DFT results

With r2SCAN+rVV10, we obtain for C10H8Cl2CuN2 (C2/c, no. 15) a mean N Bader volume of 12.7 Å3, a mean H Bader volume of 6.0 Å3, a mean Cu Bader volume of 11.3 Å3, a mean C Bader volume of 10.0 Å3 and a mean Cl Bader volume of 30.8 Å3. Calculations on SrBi4Ti4O15 (Cmc21) with r²SCAN yield a mean Sr Bader volume of 15.0 Å3, a mean Bi Bader volume of 18.0 Å3, a mean Ti Bader volume of 7.0 Å3 and a mean O Bader volume of 12.8 Å3. Calculations on BaWO2F4 (P2/c, no. 13) with r²SCAN yield a mean Ba Bader volume of 24.3 Å3, a mean W Bader volume of 9.0 Å3, a mean O Bader volume of 17.4 Å3 and a mean F Bader volume of 14.2 Å3. With r²SCAN, we obtain for Sc3Co2NiSn3 (P-62m, no. 189) a mean Sc Bader volume of 11.2 Å3, a mean Co Bader volume of 19.5 Å3, a mean Ni Bader volume of 15.4 Å3 and a mean Sn Bader volume of 23.1 Å3. Calculations on Pt4Cu7 (P1, no. 1) with r²SCAN yield a mean Pt Bader volume of 16.9 Å3 and a mean Cu Bader volume of 10.9 Å3. Calculations on Cs2MgInSb2 (Ibam, no. 72) with r2SCAN+rVV10 yield a mean Cs Bader volume of 41.8 Å3, a mean Mg Bader volume of 8.7 Å3, a mean In Bader volume of 27.3 Å3 and a mean Sb Bader volume of 52.5 Å3. With r²SCAN, we obtain for Sc6P5Cl (C2/m, no. 12) a mean Sc Bader volume of 10.8 Å3, a mean P Bader volume of 27.5 Å3 and a mean Cl Bader volume of 24.0 Å3. With r2SCAN+rVV10, we obtain for MoO2F2 (Pmc21) a mean Mo Bader volume of 9.0 Å3, a mean O Bader volume of 15.6 Å3 and a mean F Bader volume of 16.1 Å3. Calculations on KSb2(PO4)(SO4)2 (P-1) with r²SCAN yield a mean K Bader volume of 20.6 Å3, a mean Sb Bader volume of 17.6 Å3, a mean P Bader volume of 2.7 Å3, a mean S Bader volume of 3.6 Å3 and a mean O Bader volume of 15.8 Å3. Calculations on La2InAl3 (Fmmm, no. 69) with r²SCAN yield a mean La Bader volume of 25.5 Å3, a mean In Bader volume of 36.0 Å3 and a mean Al Bader volume of 24.3 Å3. Calculations on Ca2AgGe (P4/mmm) with r²SCAN yield a mean Ca Bader volume of 14.6 Å3, a mean Ag Bader volume of 33.2 Å3 and a mean Ge Bader volume of 34.4 Å3. Calculations on C16H15N3 (P-1, no. 2) with r2SCAN+rVV10 yield a mean C Bader volume of 9.8 Å3, a mean H Bader volume of 6.7 Å3 and a mean N Bader volume of 13.2 Å3. Calculations on Cs2GaH3P4O14 (P2_1/c, no. 14) with r²SCAN yield a mean Cs Bader volume of 37.4 Å3, a mean Ga Bader volume of 6.7 Å3, a mean H Bader volume of 1.2 Å3, a mean P Bader volume of 2.8 Å3 and a mean O Bader volume of 16.8 Å3. Calculations on LaIrGa2 (P2_1/m, no. 11) with r²SCAN yield a mean La Bader volume of 21.9 Å3, a mean Ir Bader volume of 24.1 Å3 and a mean Ga Bader volume of 17.6 Å3. With r²SCAN, we obtain for TiVW (P4/nmm, no. 129) a mean Ti Bader volume of 12.4 Å3, a mean V Bader volume of 11.5 Å3 and a mean W Bader volume of 22.2 Å3. Calculations on V14MoAl (Cmmm) with r²SCAN yield a mean V Bader volume of 13.2 Å3, a mean Mo Bader volume of 19.5 Å3 and a mean Al Bader volume of 14.7 Å3. Calculations on Ba2Au3Ga4Ge (P-4m2, no. 115) with r²SCAN yield a mean Ba Bader volume of 25.5 Å3, a mean Au Bader volume of 27.4 Å3, a mean Ga Bader volume of 17.8 Å3 and a mean Ge Bader volume of 23.2 Å3. Calculations on SrBrCl (P2_1/m, no. 11) with r2SCAN+rVV10 yield a mean Sr Bader volume of 19.1 Å3, a mean Br Bader volume of 39.2 Å3 and a mean Cl Bader volume of 35.4 Å3. Calculations on KCrP2O7 (P2_1/c, no. 14) with r2SCAN+U yield a mean K Bader volume of 19.7 Å3, a mean Cr Bader volume of 7.7 Å3, a mean P Bader volume of 2.8 Å3 and a mean O Bader volume of 15.3 Å3. Calculations on Y6NiBi2 (P-62m) with r2SCAN+rVV10 yield a mean Y Bader volume of 20.9 Å3, a mean Ni Bader volume of 36.0 Å3 and a mean Bi Bader volume of 43.8 Å3. Calculations on Ca2Zn3Ga4Sn (P-4m2, no. 115) with r²SCAN yield a mean Ca Bader volume of 14.8 Å3, a mean Zn Bader volume of 18.9 Å3, a mean Ga Bader volume of 21.9 Å3 and a mean Sn Bader volume of 26.1 Å3. Calculations on C17H12FN3OS2 (P-1, no. 2) with r2SCAN+rVV10 yield a mean C Bader volume of 9.6 Å3, a mean H Bader volume of 6.1 Å3, a mean O Bader volume of 17.3 Å3, a mean N Bader volume of 13.3 Å3, a mean S Bader volume of 24.1 Å3 and a mean F Bader volume of 15.9 Å3. Calculations on Nb2VRh5 (Pbam, no. 55) with r²SCAN yield a mean Nb Bader volume of 12.5 Å3, a mean V Bader volume of 10.1 Å3 and a mean Rh Bader volume of 16.4 Å3. With r2SCAN+rVV10, we obtain for RbHgNpTe3 (Cmcm, no. 63) a mean Rb Bader volume of 29.2 Å3, a mean Hg Bader volume of 26.8 Å3, a mean Np Bader volume of 23.6 Å3 and a mean Te Bader volume of 45.4 Å3.